{"formula": "monoclinic Y₃LaSe₆", "sg": "P2₁/m", "case": "Se interstitial migration, path: the easiest", "xc": "r2SCAN+rVV10 on a learned potential's paths", "migration energy ΔE_m [eV]": 0.47}
{"formula": "monoclinic DyN₃O₉", "sg": "P2₁/c", "xc": "r2SCAN+rVV10", "remark": "4f levels left out", "calculated bandgap in the monolayer limit [eV]": 3.92}
{"formula": "monoclinic WCaSr₂O₆", "case": "(101̄) surface plane, terminated by O over O and O, from the bulk band edges", "xc": "HSE06", "E_vac − E_VBM [eV]": 7.13}
{"formula": "hexagonal Nb₃NiS₆", "sg": "P6₃22", "case": "(0001) surface plane, terminated by 3 S over 3 Nb", "xc": "r2SCAN", "work function φ [eV]": 6.15}
{"formula": "orthorhombic CoAsS", "sg": "Pmn2₁", "xc": "r2SCAN with HSE06 band edges", "p-type doping limit above the VBM [eV]": -0.73, "n-type doping limit below the CBM [eV]": -0.29}
{"formula": "rhombohedral AlInAs₂", "sg": "R3m", "case": "Si replacing Al, in the growth that favours it most", "xc": "r2SCAN+rVV10 with HSE06 band edges", "defect formation energy at mid-gap [eV]": 0.56}
{"formula": "C40 TaSi₂", "sg": "P6₂22", "case": "dilute P impurity", "xc": "r2SCAN", "remark": "it replaces Si; with a chemical potential of -0.22 eV for the replaced atom", "ΔH_sol (elemental solute reference) [eV]": -0.19}
{"formula": "c-BN", "case": "C replacing B complexed with C replacing B", "xc": "r2SCAN", "lowest total energy found for defects 3.61 Å apart minus that of the nearest pair in the +2 charge state [eV]": -0.24}